## Cr3 K1 O8 (space group P-1, no. 2), neutral O vacancy (site 2 of 3), 36-atom supercell
r2SCAN results
remark: doubtful
calculated widest gap near the Fermi level: 0.310 eV

## YSc6GaN8 (space group Pmm2)
DD-r2SCANH results
calculated widest gap near the Fermi level: 1.157 eV
calculated gap between filled and empty levels: 1.157 eV

## Ba1 Ni1 O2 (space group Cmcm, no. 63)
HSEsol results
calculated widest gap near the Fermi level: 2.601 eV
calculated gap between filled and empty levels: 2.601 eV

## As2 O8 Sc1 Y1 (space group I-4m2, no. 119), neutral As vacancy (site 1 of 2), 36-atom supercell
PBEsol results
calculated widest gap near the Fermi level: 2.898 eV
calculated gap between filled and empty levels: 0.000 eV

## orthorhombic BeSiN2 (space group Pna21)
HSE06 results
calculated widest gap near the Fermi level: 6.603 eV
calculated gap between filled and empty levels: 6.603 eV

## BaLaAgS3 (space group Cmcm)
r2SCAN+SOC results
calculated widest gap near the Fermi level: 2.189 eV
calculated gap between filled and empty levels: 2.189 eV

## hexagonal-diamond germanium (space group P63/mmc, no. 194), substitutional Be atom, x_Be = 6.25%
mBJ results
calculated widest gap near the Fermi level: 0.242 eV
calculated gap between filled and empty levels: 0.000 eV

## Cl1 H1 Mn1 O1 (space group Cmc21, no. 36), neutral Mn vacancy, 32-atom supercell
HISS results
calculated widest gap near the Fermi level: 1.980 eV
calculated gap between filled and empty levels: 1.966 eV
net spin moment of the cell: 5 μB
largest spin moment on one atom: 4.475 μB

## Cd3HgSeTe3 (space group P1)
HSE06 results
calculated widest gap near the Fermi level: 0.799 eV
calculated gap between filled and empty levels: 0.799 eV

## low-pressure magnesium boron nitride, Pb-on-Mg substitution (4-fold site), 1/18 substitution
MVS results
calculated widest gap near the Fermi level: 1.892 eV
calculated gap between filled and empty levels: 1.892 eV

## C4 Fe1 K2 O4 (space group Fddd, no. 70), Re-on-Fe substitution, 1/4 substitution
HISS results
calculated widest gap near the Fermi level: 2.137 eV
calculated gap between filled and empty levels: 1.053 eV
net spin moment of the cell: 1 μB
largest spin moment on one atom: 0.043 μB

## Na1 Rb1 S1 (space group P4/nmm, no. 129), Pb-on-Na substitution, 1/8 substitution
HSE06 results
calculated widest gap near the Fermi level: 2.270 eV
calculated gap between filled and empty levels: 0.000 eV
net spin moment of the cell: 1 μB
largest spin moment on one atom: 0.221 μB

## Rb2RhCo2S4 (space group Fmmm), Pd substituting for Co, 1 in 8
HSE06 results
calculated widest gap near the Fermi level: 1.489 eV
calculated gap between filled and empty levels: 1.489 eV
net spin moment of the cell: 11 μB
largest spin moment on one atom: 1.256 μB

## potassium difluorophosphate (space group Pnma, no. 62), neutral P vacancy, 24-atom supercell
SCAN+rVV10 results
remark: doubtful
calculated widest gap near the Fermi level: 2.715 eV

## Al2 Ga1 P3 (space group Pmm2, no. 25)
GAM results
calculated widest gap near the Fermi level: 2.169 eV
calculated gap between filled and empty levels: 2.169 eV

## Mo2STe3, Se substituting for Te (site 2 of 3) in a sheet, 1 in 18
HSE06 results
calculated widest gap near the Fermi level: 1.548 eV
calculated gap between filled and empty levels: 1.548 eV

## Ge3 Si2 (space group I-4m2, no. 119)
DSH results
calculated widest gap near the Fermi level: 0.933 eV
calculated gap between filled and empty levels: 0.933 eV
measured: Si0.4Ge0.6 (alloy, amorphous): optical gap 1.53 eV (film, hydrogenated (about 10 at.% H), E04 gap (absorption 10^4 cm-1), photothermal deflection spectroscopy)

## Ga2 In3 P5 (space group C2, no. 5), Se-on-P substitution (site 1 of 3), 1/15 substitution
MS-PBEl results
calculated widest gap near the Fermi level: 1.179 eV
calculated gap between filled and empty levels: 0.000 eV

## Rb2Ti6O13 (space group C2/m), neutral Ti vacancy (site 2 of 3), 42-atom cell
HSE06 results
remark: doubtful
calculated widest gap near the Fermi level: 1.572 eV

## F6 Li1 Rb1 Sn1 (space group P312, no. 149), neutral F vacancy, 27-atom supercell
N12 results
calculated widest gap near the Fermi level: 3.473 eV
calculated gap between filled and empty levels: 0.479 eV

## In1 O8 Rb1 W2 (space group P-3m1, no. 164)
r2SCAN results
calculated widest gap near the Fermi level: 5.235 eV
calculated gap between filled and empty levels: 5.235 eV

## Pb3 Se2 Sn1 Te2 (space group R3m, no. 160)
HSE06 results
calculated widest gap near the Fermi level: 0.744 eV
calculated gap between filled and empty levels: 0.744 eV

## Hg2 Mg1 Te5 Zn2 (space group Cm, no. 8)
N12-SX results
calculated widest gap near the Fermi level: 1.006 eV
calculated gap between filled and empty levels: 1.006 eV

## karrooite (MgTi2O5) (space group Cmcm), Co substituting for Ti, 1 in 12
DD-r2SCANH results
remark: doubtful
calculated widest gap near the Fermi level: 3.130 eV
measured: undoped MgTi2O5 (pseudobrookite, Cmcm): band gap 3.4 eV